First-principles data

Compound & Case & Method & Remark & Result \\
\hline
α-cristobalite SiO2(101) with 4.9 single silanols per nm² & band of the rock of CH3 bonded to C (mixed with the C-C stretch of CH3 bonded to C; the 3rd highest in wavenumber of 5 such; 4 modes per cell) at the reacting site after the step O-SiMe3* + [AlMe2(OiPr)]2 → O-Al2Me3(OiPr)2* + SiMe4 (earlier: SiMe3(NMe2) binds at O-H and loses NMe2 as HNMe2), 1.6 nm² cell & rev-vdW-DF2 & such values missed their lab check in r2SCAN+rVV10; the product may have lower forms & harmonic freq. (intensity-weighted avg.) 909 cm^-1 \\
clean (110) surface of molybdenum & band of the N-C stretch of CH3 bonded to N (mixed with the N-C stretch of CH2 bonded to two Mo and N; one mode per cell) at the reacting site after the step NMe2* → MeN=CH2* + H* (earlier: NMe2 is adsorbed alone), 1.1 nm² surface cell & rev-vdW-DF2 & such values missed their lab check in r2SCAN+rVV10; the product may have lower forms & harmonic wavenumber 1119 cm^-1 \\
unpassivated Si(100) reconstructed into asymmetric dimers with p(2×2) periodicity & band of the symmetric N-C stretch of CH3 bonded to N (the lower in wavenumber of 2 such; one mode per cell) at the reacting site after the step HfCp(NMe2)3 → Hf(C5H5)(NMe2)2* + NMe2*, 1.2 nm² surface cell & DFT-PBEsol & the product may have lower forms & harmonic wavenumber 915 cm^-1 \\
hydroxylated (0001) surface of α-Al$_2$O$_3$ at a bridging OH coverage of 15.3 nm⁻² & band of the C-C stretch of CH bonded to two C and Hf (mixed with the bend of CH bonded to two C and Hf; C-C stretch of CH3 bonded to C; the 4th highest in wavenumber of 4 such; one mode per cell) at the reacting site after the step O-H* + Hf(MeCp)2Me(OMe) → O-Hf(MeCp)2(OMe)* + CH4, 1.4 nm² surface cell & rev-vdW-DF2 & such values missed their lab check in r2SCAN+rVV10; the product may have lower forms & harmonic wavenumber 1247 cm^-1 \\
hydroxylated m-ZrO$_2$(001) with 7.5 bridging OH/nm² & band of the bend of OH bonded to Mo and two Zr (the lower in wavenumber of 2 such; one mode per cell) at the reacting site after the step O-H* + MoO2Cl2 → O-MoO2Cl* + HCl, 1.1 nm² surface cell & rev-vdW-DF2 & such values missed their lab check in r2SCAN+rVV10; the product may have lower forms; less sure, as it couples to atoms that were held & harmonic wavenumber 583 cm^-1 \\
bare Ru(0001) & band of the symmetric Ru-N stretch of NH2 bonded to two Ru (one mode per cell) at the reacting site before the step NH2* → NH* + H* (earlier: NH2 is adsorbed alone), 1.0 nm² cell & DFT-PBEsol & such values missed their lab check in r2SCAN+rVV10 & harmonic wavenumber 518 cm^-1 \\
zinc blende Si$_{0.5}$Ge$_{0.5}$ & (Sb$_{Si}$–F$_{i}$) defect complex, an ordered alloy, charge 0, Cs symmetry, local vibrational mode: the highest of 5 found about its light atoms, mostly of atoms other than the defect's F & PBEsol at r2SCAN's lattice & the defect has a further local mode, which wasn't calculated & harmonic wavenumber for a supercell of 64 lattice sites with single-k-point sampling 421 cm^-1 \\
hydroxylated monoclinic HfO2(-111), with 2.3 terminal OH and 2.3 bridging OH per nm² & band of the Mo-O stretch of O bonded to Hf and Mo (one mode per cell) at the reacting site after the step O-MoF5* + H2O → O-MoF4(OH)* + HF (earlier: MoF6 binds at O-H and loses F as HF), 1.3 nm² cell & r2SCAN+rVV10 & such values missed their lab check in r2SCAN+rVV10; other bonds also changed, which the equation doesn't show; the product may have lower forms & harmonic wavenumber 912 cm^-1; harmonic wavenumber with deuterium substituted for hydrogen 912 cm^-1 \\